Calculated properties

Compound & System & Theory & Remark & Result \\
\hline
rearranged form of amorphous InGaZnO4 with OH, after replacing 3.4 OH per nm² by Br & reaction OH(surface) + HBr(g) → Br(surface) + H2O(g), 1.16 nm² cell & RPBE//r2SCAN+rVV10 & not checked against measurements; a rebuilt layer, which a real surface needn't reach; one patch of a glass that a learned potential made & mean reaction energy (from zero up to this coverage) -0.75 eV; mean reaction energy (from 1.7 per nm² up to this coverage) -0.64 eV \\
α-quartz SiO₂ & O-site Se & r2SCAN with HSE06 band edges & a charge may not be stable; the carriers may be the host's own; the host's gap may be too narrow; the carriers probably lie mostly on the host's atoms & transition level above valence band (0/-2) 7.65 eV; transition level below conduction band (0/-2) 0.14 eV \\
pristine ruthenium (0001) substrate & C atom (bonded to 3 H and Si; one of 3 alike) of intact adsorbed SiMe3Cl, surface coverage 0.99 nm⁻² & PBEsol ΔSCF on r2SCAN+rVV10 geometries & not checked against measurements; at best metastable, as a reacted form is lower & core-level C 1s binding-energy shift (relative to C bonded to 3 H and Si in gaseous SiMe3Cl, after adding the adsorbate-free surface's work function) -0.89 eV \\